Computed values

Within r²SCAN+rVV10, orthorhombic As2GeMg (Pna21, #33) is found to have a net magnetization of 0.00 μB/atom.

Within r²SCAN+U+rVV10, Tl3MnO6 (Ibca) is found to have a bulk modulus B0 of 139 GPa.

Within r²SCAN+U, orthorhombic O8Ti5 (Cmc21, #36) is found to have a computed direct band gap of 0.69 eV.

orthorhombic O2Ta (Immm, #71) was studied in r²SCAN+rVV10, where its energy relative to competing phases equals 4 meV per atom.